Simulation summary

With r²SCAN, we obtain for the (11-20) surface of MoGeO2 (R-3m) (5.6 Å film) a calculated energy band gap of 0.00 eV.

Calculations on In1 Pt1 Zn1 (F-43m, No. 216) with GGA-PBEsol yield an electronic DOS in a window of about ±0.2 eV centered on the Fermi energy of 0.396 states/eV per atom, an average vF of 10.28 10⁵ m/s, a shear modulus (VRH average) of 16.82 GPa, a VRH Young's modulus of 48.08 GPa, a C11 of 133.8 GPa and a C12 of 103.8 GPa.

With r2SCAN+D3(BJ), we obtain for S-site P (P_{S}) (site 1 of 8) in Mo1 S8 Ta1 W2 (Cm, No. 8) (1 out of 32) a length of lattice vector a of 25.00 Å, a lattice constant b of 3.218 Å, a c lattice constant of 5.574 Å, a doped-site bond distance d_avg, averaged over the 3 nearest neighbours of 2.423 Å and a volume change per atom of -0.264 %.

With MS0, we obtain for Al2 As3 Ga2 P1 (Cm, No. 8) a calculated largest energy gap near the Fermi level of 1.786 eV and a calculated highest occupied to lowest unoccupied eigenvalue gap of 1.786 eV.

With r²SCAN, we obtain for Mg-site Ru (Ru_{Mg}) in cubic MgO2 (1 out of 8) a length of lattice vector a of 4.856 Å, a doped-site bond distance d_avg, averaged over the 6 nearest neighbours of 2.012 Å and a volume change per atom of 1.870 %.

With SevenNet-l3i5 (machine-learned potential), we obtain for As3 Ga2 In2 Sb1 (Cm, No. 8) a shear modulus (VRH average) of 20.35 GPa, a VRH Young's modulus of 53.20 GPa, a νH of 0.307, an estimated Vickers hardness (empirical correlation) of 3.073 GPa, a speed of sound (longitudinal, polycrystalline) of 3.736 km s⁻¹ and a polycrystalline transverse sound velocity of 1.971 km s⁻¹.

With AM05, we obtain for the (110) face of tetragonal MgF2 (t_film = 9.8 Å) an E_vac − E_VBM of 8.40 eV.

With GGA-PBEsol, we obtain for L12 Pt3In an electronic DOS in a window of about ±0.4 eV centered on the Fermi energy of 0.671 states/eV per atom.

Calculations on LaIr (P63/mmc) with GGA-PBEsol yield an electronic DOS in a window of about ±0.4 eV centered on the Fermi energy of 0.448 states/eV per atom.

Calculations on a neutral Pb interstitial in PbPoMnO6 (P312) (27-atom cell) with GGA-PBEsol (remark: doubtful: the cell isn't fully relaxed) yield a net μ_spin per cell of 6.999 μ_B and a largest local magnetic moment (spin contribution) of 2.399 μ_B.

With HSE06+D3(BJ), we obtain for Bi3 Se4 (R-3m, No. 166) an electronic DOS in a window of about ±0.4 eV centered on the Fermi energy of 0.308 states/eV per atom.

With GGA-PBEsol, we obtain for Ag-site In (In_{Ag}) in Ag1 Cu7 (Cmmm, No. 65) (1 out of 4) a ΔE_sub of -0.17 eV.

Calculations on Ni-site Pd (Pd_{Ni}) in Fe1 Ni2 Pt1 (P4/mmm, No. 123) (1 out of 16) with GGA-PBEsol yield an electronic DOS in a window of about ±0.4 eV centered on the Fermi energy of 0.933 states/eV per atom, a spin polarization P close to the Fermi level of -54.45 %, a net μ_spin per cell of 38.17 μ_B and a largest local magnetic moment (spin contribution) of 3.062 μ_B.

With SevenNet-l3i5 (machine-learned potential), we obtain for Fe3 Ga1 Ta2 (P6_3/mmc, No. 194) a C44 of 27.98 GPa, a νH of 0.376, a speed of sound (longitudinal, polycrystalline) of 4.472 km s⁻¹, a polycrystalline transverse sound velocity of 1.995 km s⁻¹ and a Debye temperature (elastic) of 280.9 K.

With LDA, we obtain for Mo-site Sb (Sb_{Mo}) in δ1-MoN (5.56% Sb doping) an electronic DOS in a window of about ±0.4 eV centered on the Fermi energy of 0.526 states/eV per atom.

With DD-RSH-CAM, we obtain for I-site Se (Se_{I}) in H4 I1 Na1 O2 (P-1, No. 2) (1 out of 6) a calculated highest occupied to lowest unoccupied eigenvalue gap of 4.061 eV, a net μ_spin per cell of 1 μ_B and a largest local magnetic moment (spin contribution) of 0.543 μ_B.

With r²SCAN, we obtain for As1 S2 Y3 (Immm, No. 71) a V/N of 22.3 A^3/atom.

Calculations on a neutral Zr vacancy (V_{Zr}) in Cu1 Sn1 Zr1 (P6_3mc, No. 186) (cell size N_atoms = 36) with vdW-DF3-opt2 yield an electronic DOS in a window of about ±0.4 eV centered on the Fermi energy of 0.404 states/eV per atom.

With GGA-PBEsol, we obtain for Cu-site Zn (Zn_{Cu}) in Cu1 F6 Sb1 (P-31c, No. 163) (1 out of 6) an electronic DOS in a window of about ±0.4 eV centered on the Fermi energy of 0.202 states/eV per atom.

With SCAN+rVV10, we obtain for W substituting for Nb in NbAsTe (C2/m) (1 in 10) (remark: doubtful: it includes the strain energy of another functional's geometry) a ΔE_sub of 2.24 eV.

With vdW-DF3-opt1, we obtain for 2H-TaS2 (P63/mmc) an electronic DOS in a window of about ±0.4 eV centered on the Fermi energy of 0.649 states/eV per atom.

With GGA-PBEsol, we obtain for a (100) slab of As2 Ca1 Fe1 Ni1 (approximately 8 Å thick, with Bi on the outermost As sites) an average nearest-neighbor distance ⟨dNN⟩ of 2.441 Å, a thickness d from the bottommost to the topmost atom of 7.558 Å and a distance from a substituted site to the nearest host atom in the film of 2.595 Å.

With r²SCAN, we obtain for Zr substituting for Al (site 2 of 2) in D022 VAl3 (I4/mmm) (16.7% Zr) a length of lattice vector a of 3.879 Å, a c lattice constant of 8.481 Å, a doped-site bond distance d_avg, averaged over the 12 nearest neighbours of 2.829 Å and a volume change per atom of 10.47 %.

Calculations on Co6 Ge1 V1 (P4/mmm, No. 123) with r²SCAN (remark: doubtful) yield a length of lattice vector a of 3.546 Å and a c lattice constant of 7.250 Å.

Calculations on Hf2 In1 N1 (R3m, No. 160) with GGA-PBEsol yield a lowest zone-centre optic mode frequency (negative when imaginary) of 78.79 cm-1.

Calculations on Mo4 Ta5 W1 (P4/mmm, No. 123) with r2SCAN+D3(BJ) yield a V/N of 16.4 A^3/atom.

Calculations on the (010) face of Al1 La1 Zn1 (Pnma, No. 62) (t_film = 9.3 Å) with SevenNet-l3i5 (machine-learned potential) yield a surface energy γ of 0.81 J m⁻².

Calculations on the (010) surface of LaIrIn2 (Cmcm) (10.2 Å film) with rev-vdW-DF2 (remark: doubtful: it includes the strain energy of another functional's geometry) yield a surface energy γ of 0.98 J m⁻².

With rev-vdW-DF2, we obtain for Bi1 Ge1 Sc1 Te4 (R3m, No. 160) a V/N of 30.5 A^3/atom.

With GGA-PBEsol, we obtain for the (001) face of Mo8 Nb1 Ta2 (C2/m, No. 12) (t_film = 20.5 Å) an electronic DOS in a window of about ±0.2 eV centered on the Fermi energy of 0.660 states/eV per atom.

Calculations on Bi1 Ca2 Pd2 (P4/mbm, No. 127) with PET-MAD-S 1.6 (machine-learned potential) (remark: doubtful: it relaxed to a cell whose proportions differ from the given one's by over 8%) yield a lowest zone-centre optic mode frequency (negative when imaginary) of 35.96 cm-1.

With GGA-PBEsol, we obtain for a (100) slab of Co1 Ga1 Pt1 Ti1 (approximately 10 Å thick, with In on the outermost Ga sites) a calculated energy band gap of 0.00 eV.